Task: estimate the MACE-MPA-0 (machine-learned potential) result for intermetallic CoNi4Ag3 in P4mm, #99 (+1.5% biaxial strain in the (100) plane).
Answer: strain energy 2.806 meV per atom and average in-plane stress (tensile positive) 2.102 GPa

Task: estimate the MACE-MPA-0 (machine-learned potential) result for CaPd4O8 in R-3m (+3% biaxial strain in the (0001) plane).
Answer: strain energy 19.49 meV per atom and average in-plane stress (tensile positive) 7.103 GPa

Task: estimate the DFT-PBEsol result for CsGeO6Cl in P312, #149 (-0.8% uniaxial strain along [11-20]).
Answer: strain energy 0.488 meV per atom and σ (uniaxial, tension positive) -1.135 GPa

Q: What does MACE-MPA-0 (machine-learned potential) give for Cd5S4Se in I4/m (+1% uniaxial strain along [001])?
A: The strain energy is 0.547 meV per atom and the σ (uniaxial, tension positive) is 0.812 GPa.

Task: estimate the DFT-PBEsol result for intermetallic Zr3Ir2Cu in Cmmm, #65 (-3% uniaxial strain along [001]) (remark: doubtful).
Answer: strain energy 6.263 meV per atom

Task: estimate the DFT-PBEsol result for Cu2HgSnSe2S2 in Fmm2 (-1.6% biaxial strain in the (001) plane).
Answer: strain energy 2.565 meV per atom and average in-plane stress (tensile positive) -1.099 GPa

Q: What does PET-OMAD-S (machine-learned potential) give for intermetallic Pt6Ag2Zn in Fmmm, #69 (+1.2% biaxial strain in the (001) plane)?
A: The strain energy is 3.290 meV per atom and the average in-plane stress (tensile positive) is 2.767 GPa.

Q: What does SevenNet-0 (machine-learned potential) give for Ga2In2PSb3 in P3m1, #156 (-0.8% biaxial strain in the (0001) plane)?
A: The strain energy is 0.708 meV per atom and the average in-plane stress (tensile positive) is -0.470 GPa.

Task: estimate the DFT-r2SCAN result for In8As3Sb5 in C222, #21 (-2.4% uniaxial strain along [100]) (remark: doubtful).
Answer: strain energy 3.597 meV per atom

Q: What does r2SCAN+SOC give for Y4Au3Zn in P4/mmm (-2% biaxial strain in the (001) plane) (remark: doubtful)?
A: The strain energy is 7.405 meV per atom.

Q: What does MEAM (force field) give for intermetallic NiPt in Amm2, #38 (+1% uniaxial strain along [001])?
A: The strain energy is 0.880 meV per atom and the σ (uniaxial, tension positive) is 2.152 GPa.

Task: estimate the MACE-MPA-0 (machine-learned potential) result for intermetallic MoNi7 in Fm-3m, #225 (-4.5% biaxial strain in the (001) plane, other dimensions held).
Answer: strain energy 84.09 meV per atom and average in-plane stress (tensile positive) -30.38 GPa

Q: What does r2SCAN+D3(BJ)-ATM give for D019 trititanium aluminide (+1% biaxial strain in the (11-20) plane)?
A: The strain energy is 2.299 meV per atom and the average in-plane stress (tensile positive) is 2.294 GPa.

Task: estimate the PET-OMat-S (machine-learned potential) result for B4BiAsSb2 in Amm2, #38 (-0.8% biaxial strain in the (001) plane).
Answer: strain energy 1.465 meV per atom and average in-plane stress (tensile positive) -1.651 GPa

Task: estimate the MEAM (force field) result for intermetallic TiCo in Pm-3m, #221 (-3.6% uniaxial strain along [111], other dimensions held).
Answer: strain energy 18.84 meV per atom and σ (uniaxial, tension positive) -14.04 GPa

Task: estimate the DFT-PBEsol result for ilmenite-type zinc metagermanate (+1.5% shear strain between [1-100] and [0001]).
Answer: strain energy 0.184 meV per atom and shear stress τ 0.406 GPa

Q: What does rev-vdW-DF2 give for HfTi2Te6 in P-31m (+1.2% biaxial strain in the (0001) plane)?
A: The strain energy is 1.855 meV per atom and the average in-plane stress (tensile positive) is 1.032 GPa.

Task: estimate the SevenNet-l3i5 (machine-learned potential) result for scheelite lutetium niobate (+0.8% biaxial strain in the (001) plane).
Answer: strain energy 1.570 meV per atom and average in-plane stress (tensile positive) 2.549 GPa

Q: What does PET-OMAD-S+D3(BJ) (machine-learned potential) give for strontium orthostannate in P4_2/ncm, #138 (-0.5% uniaxial strain along [001])?
A: The strain energy is 0.184 meV per atom and the σ (uniaxial, tension positive) is -0.794 GPa.

Task: estimate the PET-OMAD-S (machine-learned potential) result for cadmium mercury zinc telluride (CdHgZn6Te8) in Cm, #8 (+1.5% uniaxial strain along [010]).
Answer: strain energy 1.040 meV per atom and σ (uniaxial, tension positive) 0.751 GPa

Task: estimate the DFT-PBEsol result for tetragonal strontium titanate in I4/mcm, #140 (+1.5% biaxial strain in the (110) plane, other dimensions held).
Answer: strain energy 6.943 meV per atom and average in-plane stress (tensile positive) 6.222 GPa

Q: What does GFN1-xTB (tight binding) give for Ti2CN in C2/m (-3% uniaxial strain along [100])?
A: The strain energy is 8.680 meV per atom and the σ (uniaxial, tension positive) is -10.11 GPa.

Q: What does DFT-PBEsol give for MgPbSSe in R3m (-1.2% uniaxial strain along [0001])?
A: The strain energy is 0.787 meV per atom and the σ (uniaxial, tension positive) is -0.866 GPa.

Task: estimate the DFT-r2SCAN result for Zr2Ti4GeAs2 in Amm2 (+3% biaxial strain in the (001) plane).
Answer: strain energy 20.77 meV per atom and average in-plane stress (tensile positive) 6.035 GPa

Q: What does DFT-PBEsol give for BaGe7P12 in R-3, #148 (+1% biaxial strain in the (0001) plane)?
A: The strain energy is 1.429 meV per atom and the average in-plane stress (tensile positive) is 1.121 GPa.

Task: estimate the CHGNet 0.3.0+D3(BJ) (machine-learned potential) result for magnesium silver zirconium selenide (MgAg2ZrSe4) in I-4, #82 (+1.2% biaxial strain in the (001) plane).
Answer: strain energy 0.231 meV per atom and average in-plane stress (tensile positive) 0.068 GPa

Q: What does PET-OMAD-S (machine-learned potential) give for silicon carbide in P3m1, #156 (+2% uniaxial strain along [1-100], other dimensions held)?
A: The strain energy is 6.074 meV per atom and the σ (uniaxial, tension positive) is 9.235 GPa.

Q: What does PET-OMat-S (machine-learned potential) give for In2Cu2Te3S in C2, #5 (+2.4% uniaxial strain along [001])?
A: The strain energy is 1.707 meV per atom and the σ (uniaxial, tension positive) is 0.831 GPa.

Task: estimate the rVV10 result for C12H4F4Cl2Se2 in P-1, #2 (-0.5% uniaxial strain along [010]).
Answer: strain energy 0.074 meV per atom and σ (uniaxial, tension positive) -0.401 GPa

Q: What does MACE-MPA-0 (machine-learned potential) give for Pd5NiGe4 in Pm (+1.5% uniaxial strain along [100], other dimensions held)?
A: The strain energy is 1.365 meV per atom and the σ (uniaxial, tension positive) is 1.817 GPa.

Task: estimate the GFN1-xTB (tight binding) result for wurtzite gallium phosphide (+3.38% shear strain between [1-100] and [11-20]).
Answer: strain energy 3.174 meV per atom and shear stress τ 1.346 GPa

Q: What does PET-MAD-S 1.6 (machine-learned potential) give for potassium thallium chloride (KTlCl4) in I4_1/a, #88 (+4.5% biaxial strain in the (100) plane)?
A: The strain energy is 5.687 meV per atom and the average in-plane stress (tensile positive) is 0.630 GPa.